Computed values

With r2SCAN+rVV10, we obtain for CaInN (Cmcm) a total magnetic moment per atom of 0.00 μB/atom.
With DFT (LDA), we obtain for Pd2AsTe3Se3 (R3) a total magnetic moment per atom of 0.00 μB/atom.
Calculations on GeO7ThW (R3m, #160) with DFT (r2SCAN) yield a total magnetic moment per atom of 0.00 μB/atom.
With r2SCAN+rVV10, we obtain for LiNaTe (P-6m2, #187) a total magnetic moment per atom of 0.00 μB/atom.
Calculations on elpasolite cesium lithium lanthanum bromide with r2SCAN+rVV10 yield a total magnetic moment per atom of 0.00 μB/atom.
With hybrid DFT (HSE06), we obtain for AgSTl (Pnma, #62) a total magnetic moment per atom of 0.00 μB/atom.
Calculations on Cl2InK (Fm-3m, #225) with r2SCAN+rVV10 yield a total magnetic moment per atom of 0.00 μB/atom.
Calculations on LuAuO2 (R-3m) with DFT (r2SCAN) yield a total magnetic moment per atom of 0.00 μB/atom.
Calculations on GaPd2Sb (P-6m2, #187) with DFT (LDA) yield a total magnetic moment per atom of 0.00 μB/atom.
With DFT (r2SCAN), we obtain for CuMg3O4 (Pm-3m, #221) a total magnetic moment per atom of 0.00 μB/atom.
Calculations on Zn2PoO3Cl2 (Pna21) with r2SCAN+rVV10 yield a total magnetic moment per atom of 0.00 μB/atom.
With r2SCAN+rVV10, we obtain for C2F4Ti3Zr (Pm, #6) a total magnetic moment per atom of 0.00 μB/atom.